When W_Ni in a-Ni50Zr50 (mean value over the sites sampled) is calculated with PBEsol on r2SCAN geometries (remark: not checked against measurements; a learned potential made the glass; only 1 site gave a value; sites were chosen for an easy hop of the host's atom), the binding energy to a neighbouring Ni vacancy (positive if they attract) is -0.22 eV and the barrier to hop into a neighbouring Ni vacancy is 0.61 eV.

When the bond-breaking step CH3OH* → CH2OH* + H* on chlorine-precovered molybdenum (110), 8.9 Cl nm⁻² (slab area 1.12 × 10⁻¹⁴ cm² per cell) is calculated with r2SCAN+rVV10//rev-vdW-DF2 (remark: the same calculation in rev-vdW-DF2 missed its lab check on clean surfaces' barriers; the layer rearranges into a higher form than its reference, and a lower one may exist), the activation barrier from the adsorbed reactant is 1.42 eV, the reverse activation barrier from the separately adsorbed products is 0.53 eV and the energy of the transition state relative to the gas-phase reactant is 1.18 eV.

We ran DFT-r2SCAN on C on O's site next to C on O's site in HfO2 (Pca21) (charge -2, at a 3-fold site of O and a 4-fold site of O, C1 symmetry) and found that its bond length C-C (at the defect) is 1.533 Å and its net spin moment is 0 μB.

We ran PBEsol ΔSCF on r2SCAN+rVV10 geometries on a surface O atom (bonded to H and Si, and to La of the adsorbate; level with the adsorbate-free surface's top heavy atom) beside the adsorbed product of the step O-La(C5H5)2* + O3 → O-La(C5H5)(C5H5O3)* (earlier: LaCp3 binds at O-H and loses Cp as CpH) on silanol-terminated SiO2 (α-cristobalite, (101) face) with 4.9 single ≡Si–OH sites per nm² (coverage 0.61 × 10¹⁴ cm⁻²) (remark: its lab check passed, but had no case like this; the product may have lower forms) and found that its core-level O 1s binding energy (from the vacuum level of the adsorbate-free surface, calibrated to one measured line) is 539.02 eV and its core-level O 1s binding-energy shift (relative to the substrate's own line) is 1.08 eV.

We ran HSE06 (partly with r2SCAN force constants) + T-matrix on the Sr_Si defect in zinc-blende silicon carbide (q = +2, spin state 2S = 2) (remark: not checked against measurements; the defect's scattering is probably a little low; a charged defect's resonance can depend on the cell's size; leaves out scattering by the defect's spin or reorientation; from a small supercell, whose images affect the defect strongly) and found that its lowest resonant phonon-scattering frequency (sharp or broad, from the scattering phase shifts) is 2.9 THz.

When the Zn_C defect in Si2CN4 (silicon carbodiimide nitride) (#41) is calculated with DD-RSH-CAM, the transition level above valence band (-1/-2) is 4.17 eV and the transition level below conduction band (-1/-2) is 3.29 eV.

When an O atom (bonded to 2 Si of the surface) of adsorbed atomic O on Si0.5Ge0.5(100)-(2×1) slab whose dimer atoms each carry one Cl (coverage 0.82 × 10¹⁴ cm⁻²) is calculated with HSE06 ΔSCF on r2SCAN+rVV10 geometries (remark: not checked against measurements; one random arrangement of the alloy; a bond of the surface opens), the core-level O 1s binding-energy shift (relative to O bonded to 2 H in gaseous H2O) is -2.78 eV.

When an ordered monolayer of the phosphonic acid C12H24F3O3P (R-PO(OH)2 → RPO3H* + ½ H2, R = 12,12,12-trifluorododecyl) on unmodified iridium (111) (coverage 3.14 molecules nm⁻², 1 per surface cell) is calculated with rev-vdW-DF2 (remark: this kind of calculation missed its lab check), the monolayer thickness (from the uncoated surface's top atom to the molecules', not counting H) is 13.5 Å.

When the homogeneous gas reaction in which NbF5 and SiCl(CH3)3 swap ligands to yield NbClF4 and SiF(CH3)3 is calculated with ωB97M-V//ωB97X-D3(BJ) (remark: not checked against measurements), the activation enthalpy at 298 K (from separated reactants, singlet path) is 35.7 kJ/mol.

When CH3I adsorbed on the Al-terminated NiAl(100) surface is calculated with rev-vdW-DF2 (remark: this method missed its lab check on binding energies), the harmonic free energy of adsorption at 10 Pa (200 °C) is 0.35 eV, the harmonic free energy of adsorption at 10 Pa (300 °C) is 0.57 eV and the harmonic free energy of adsorption at 10 Pa (400 °C) is 0.78 eV.

We ran HSE06 on r2SCAN+rVV10 geometries on a freestanding (100)-oriented cubic fluorite CeO2 (Fm-3m) film 6 cation layers thick (HF coverage of 3 per 29 Å² on each side) (remark: not checked against measurements; some molecules are loosely bound and turn easily; sensitive to the arrangement of H; the k-mesh can miss a band edge) and found that its electron affinity (from the bulk band edge, mean of both faces) is 4.94 eV.

When an O atom (bonded to 1 Mo at 2.01 Å and 2 Hf at 2.03 to 2.05 Å; 2.9 Å from the defect's centre; 1.9 Å into the monoclinic HfO2(010) from the electrode's outer plane) at N on O's site (1.7 Å into the monoclinic HfO2(010) from the electrode's outer plane) in a stack of Mo(110)–monoclinic HfO2(010)–Mo(110) junction with O added at an areal density of 5.6 nm⁻² is calculated with PBEsol ΔSCF on r2SCAN geometries (remark: atoms' shifts narrowly missed their lab check; one small model of the interface), the core-level O 1s binding-energy shift (relative to the same atom without the defect) is -0.09 eV, the initial-state part of the O 1s shift (relative to the same atom without the defect) is -0.07 eV and the final-state (screening) part of the O 1s shift (relative to the same atom without the defect) is -0.02 eV.

When the reaction CH3CH2I* → C2H5* + I* on Ru(0001) precovered with 1.9 chd per nm² (1.59 nm² cell, chd: 1,3-cyclohexadiene) is calculated with harmonic transition-state theory on optB88-vdW//rev-vdW-DF2 (remark: the same calculation in rev-vdW-DF2 missed its lab check on clean surfaces' barriers; further bonds break past the saddle), the log10 of the forward rate constant in s⁻¹ (200 °C) is 11.8, the log10 of the forward rate constant in s⁻¹ (300 °C) is 12.0, the log10 of the forward rate constant in s⁻¹ (400 °C) is 12.1 and the log10 of the backward rate constant in s⁻¹ (300 °C, per site at unit coverages) is -0.3.

When the aqueous equilibrium [Ni(C10H12N2O8)(H2O)]²⁻ ⇌ [Ni(C10H12N2O8)(OH)]³⁻ + H⁺ (ligand, in any protonation state: ethylenediaminetetraacetate) is calculated with PBE0-D3(BJ)/SMD//B3LYP-D4 with 12 explicit outer waters (remark: the same calculation in ωB97M-V/SMD missed its lab check; the method's mean absolute error on like measurements is 2.2 log units; a species may have a lower form), the pKa at 25 °C is 13.5.

When a nearest-neighbor F_O–V_Hf pair in zircon-type hafnium silicate (charge 0, spin 1/2, about C1 symmetry, nucleus: Hf with 8 O at 1.97 to 2.39 Å, 2.39 Å from the atom with the most spin) is calculated with r2SCAN on HSE06 geometries (remark: this charge is never the stable one), the net spin on the atom (in its Voronoi cell) is -0.008 electrons.

When an In atom (bonded to 5 O; 3.73 Å from the defect) at an O vacancy (charge +2; the missing O was bonded to 2 In and 1 Zn; nearest metals Zn at 2.2 Å, In at 2.6 Å, In at 2.6 Å, Zn at 2.9 Å and In at 3.1 Å) in amorphous In-Ga-Zn oxide (In:Ga:Zn = 3:1:2) is calculated with DFT-r2SCAN (remark: such values missed their lab check, which had only other elements; a learned potential made the glass), the quadrupole coupling C_Q of ¹¹⁵In is 101 MHz and the field-gradient asymmetry η is 0.12.

When Zr–O bond scission in Zr(OH)3-OZr(OH)3, a molecular model of ZrO2, via acidic hydrolysis with H3O⁺ in water (hydrolytic pathway, 1 M etchant, 2 added explicit waters) is calculated with ωB97M-V/SMD//B3LYP-D4 (remark: this method missed its lab check; the change with temperature is unreliable; the metal has fewer neighbors than in many solids, so may react far more easily than its film; the metal may hold too few waters; ωB97M-V's barriers on metals are below measured ones; forms with a further bridge, which can be much lower, were left out), the Gibbs energy barrier at 80 °C (largest rise from the reactants or any minimum reached first) is 47.0 kJ/mol, the log10 of the Eyring rate per bond in s⁻¹ (80 °C, 1 mol/L of etchant) is 5.9, the Gibbs energy barrier at 160 °C (largest rise from the reactants or any minimum reached first) is 47.8 kJ/mol and the log10 of the Eyring rate per bond in s⁻¹ (160 °C, 1 mol/L of etchant) is 7.2.

We ran rev-vdW-DF2//r2SCAN+rVV10 on the reaction HBr(g) → Br(surface) + 1/2 H2(g) on Br-covered GaAs(110) at a coverage of 1.5 Br atoms/nm², starting from the clean surface (periodic surface cell, 1.35 nm² in area) (remark: r2SCAN+rVV10 missed its lab check on metals) and found that its mean reaction energy (from zero up to this coverage) is -0.89 eV.

We ran binary-encounter-Bethe (BEB) theory on Hartree-Fock orbitals with an ωB97M-V threshold on gaseous GeMe3(tBu) (name: (tert-butyl)trimethylgermane) (remark: this method missed its lab check) and found that its peak total electron-impact ionization cross section is 22.9 Å².

We ran RPBE ΔSCF on r2SCAN+rVV10 geometries on a surface Rh atom (bonded to 9 Rh, and to N of the adsorbate; 0.1 Å above the adsorbate-free surface's top heavy atom; one of 3 alike) beside intact adsorbed NH on Rh(111) (clean surface) (coverage 1.01 × 10¹⁴ cm⁻²) and found that its core-level Rh 3d5/2 binding energy (from the Fermi level, calibrated to one measured line) is 307.12 eV and its core-level Rh 3d5/2 binding-energy shift (relative to the substrate's own line) is -0.10 eV.

We ran HSE06-D3(BJ)//r2SCAN+rVV10 with a CCSD(T) cluster correction on the etch step (*N)2(*NH)Si(OH) + H2O(g) + H2O(g) → (*N)(*NH)Si(OH)2 + *NH + H2O(g) (H2O breaking the Si-N back bond (to *N), with a second H2O as the proton's relay) on β-Si3N4(0001) with surface group densities of 6.0 nm⁻² for OH and 6.0 nm⁻² for NH (simulation box with 1.50 nm² in-plane area) (remark: r2SCAN+rVV10 missed its lab check on barriers; the surface is metastable, as it has a lower form) and found that its activation barrier (from the adsorbed state) is 2.33 eV, its transition-state energy (relative to the separated reactants) is 1.26 eV and its reverse barrier (from an intermediate) is 1.20 eV.

We ran r2SCAN+rVV10 + harmonic transition-state theory on rescaled rev-vdW-DF2 geometries and vibrations on subsurface H migration toward the (100) surface of Cu (adsorbed H at 15.4 nm⁻² (9/cell), least-bound atom only, rest left on the surface, outward from its best site 2.15–4.3 Å into the slab to its best site in the top 2.15 Å, tunnelling omitted) (remark: not checked against measurements; metastable, as a structure with another adatom moved lies lower; the saddle leads to a state with another adatom moved) and found that its log10 of the rate constant in s⁻¹ (200 °C) is 9.2, its log10 of the rate constant in s⁻¹ (300 °C) is 9.9 and its log10 of the rate constant in s⁻¹ (400 °C) is 10.3.

When Al on La's site next to Hf on La's site in hexagonal La2O3 (P-3m1) (charge +1, atom: O with 1 Al at 1.80 Å, 1 Hf at 2.12 Å and 2 La at 2.48 to 2.49 Å, 1.8 Å from the defect) is calculated with r2SCAN ΔSCF (remark: such values missed their lab check), the core-level O 1s binding-energy shift (relative to the same site in the perfect crystal) is 0.92 eV, the core-level O 1s binding-energy shift (relative to the mean over O's sites in the perfect crystal) is 1.05 eV, the initial-state part of the O 1s shift (relative to the same site in the perfect crystal) is 0.41 eV and the final-state (screening) part of the O 1s shift (relative to the same site in the perfect crystal) is 0.51 eV.

When an H atom (neighbours In at 1.91 Å (which has 4 O), In at 2.05 Å (5 O); nearest O at 2.70 and 2.85 Å) at an O vacancy holding one H (charge 0; as H on metal; the missing O was bonded to 3 In; nearest metals In at 1.9 Å, In at 2.3 Å, In at 2.8 Å, In at 3.1 Å and Ga at 3.1 Å) in amorphous multicomponent oxide with In, Ga and Zn cations in a mole ratio of 4:1:1 is calculated with LAK on r2SCAN geometries (remark: not checked against measurements; a learned potential made the glass; the structure isn't a minimum in HSE06; this form is never the stable one in HSE06), the isotropic ¹H hyperfine coupling is 16.7 MHz, the principal ¹H hyperfine value (smallest in size) is 15.0 MHz, the principal ¹H hyperfine value (middle in size) is 15.3 MHz and the principal ¹H hyperfine value (largest in size) is 19.7 MHz.